Hf2GeSiO8 (I-4m2) was studied in DFT-PBEsol, where its a equals 6.632 Å, its lattice parameter c equals 6.105 Å, its mass density equals 7.243 g/cm^3, its nearest-neighbor distance averaged over all atoms equals 1.761 Å and its mean interatomic distance between germanium and its 4 nearest neighbouring atoms equals 1.740 Å.
Within DFT-PBEsol, a titanium-on-hafnium substitution in ordered Hf0.5Zr0.5N (P4/mmm) (1 in 8) is found to have an a of 3.189 Å, a lattice parameter c of 4.510 Å, a doped-site bond distance d_avg, averaged over the 6 nearest neighbours of 2.247 Å and a change in average atomic volume of -0.835 %.
Within DFT-PBEsol, chalcopyrite CdSnAs2 is found to have an a of 6.111 Å and a lattice parameter c of 12.01 Å. Experimentally, it has a = 6.092 Å (chalcopyrite, X-ray diffraction).
Within DFT (LDA), F substituting for N (next to 6 Zr) in HfZr2N3 (P-3m1) (16.7% F) is found to have an a of 3.163 Å, a lattice parameter c of 8.205 Å, a doped-site bond distance d_avg, averaged over the 6 nearest neighbours of 2.505 Å and a change in average atomic volume of 3.371 %.
Within PBE+D3(BJ), 1T-TiSe2 is found to have an a of 3.481 Å, a lattice parameter c of 5.850 Å, a mass density of 5.568 g/cm^3, a nearest-neighbor distance averaged over all atoms of 2.541 Å and a mean interlayer distance of 5.850 Å. When TiSe2 (P-3m1) is measured, a = 3.54, c = 5.99 Å (CdI2 type (C6)) and the density is 5.26 g/cm³ (hexagonal).
Within DFT-r2SCAN, Cd2 Hg1 S2 Te1 (P3m1) is found to have an a of 4.321 Å and a lattice parameter c of 10.63 Å.
Within PBE+D3(BJ), a gold-on-palladium substitution in Pd1 S2 (Pbca) (25% Au) is found to have an a of 5.609 Å, a b of 5.664 Å, a lattice parameter c of 6.988 Å, a doped-site bond distance d_avg, averaged over the 4 nearest neighbours of 2.454 Å and a change in average atomic volume of 1.831 %.
ordered Cd0.5Zn0.5Te (P3m1) was studied in DFT-PBE, where its a equals 4.496 Å and its lattice parameter c equals 7.434 Å.